Simulation summary

compound, symmetry, system, theory, remark, result, expt.
RaPbTeO6, P312, "(11-20) surface, 11.0 Å film", HSE12s, -, calculated E_g 3.45 eV, -
NiCo2Ir, "P-6m2, hexagonal", "(11-20)-oriented surface, d_slab = 6.5 Å", HSE06, -, electronic DOS in a window of about ±0.2 eV centered on the Fermi energy 0.236 states/eV per atom; electron spin polarization in an energy window around E_F 22.27 %; max. atomic spin moment m_s 2.293 Bohr magnetons, -
PbMn4Sc4Si3, "I4mm, tetragonal", -, r²SCAN+rVV10, -, ΔE_f -0.54 eV atom⁻¹, -
Mn3Si (trimanganese silicide), "Pmmn, orthorhombic", "neutral Mn_Si center, 32-atom host supercell, Mn-rich regime", PBEsol, doubtful, formation enthalpy -0.02 eV, -
MoTa2Si2C5, "P3m1, trigonal", "Al_Si center (site 1 of 2), 1 out of 8", r2SCAN, -, energy of substitution -0.58 eV, -
tetragonal PbTiO3, P4mm, -, PET-MAD-S 1.6+D3(BJ) (machine-learned potential), -, isotropic shear modulus μ (Hill approximation) 49.17 GPa; E_Hill 123.0 GPa; second-order elastic constant C11 238.5 GPa; second-order elastic constant C12 104.3 GPa; second-order elastic constant C13 69.95 GPa; second-order elastic constant C33 54.31 GPa, "Young's modulus 81 GPa (298 K), C11 235 GPa (single crystal, Brillouin scattering), C12 90 GPa (tetragonal), C13 70 GPa (tetragonal), C33 105 GPa (single crystal, Brillouin scattering)"
HfGa2-type Al2Ti, -, "Ag_Al center (next to 8 Al and 4 Ti), 1 out of 16", r2SCAN, -, energy of substitution 0.65 eV, -
Zn4Se3Te, "Pmm2, orthorhombic", "neutral H_i center, 32-atom host supercell, chemical potentials taken from the elemental phases", r²SCAN+D3(BJ), -, formation enthalpy 2.42 eV, -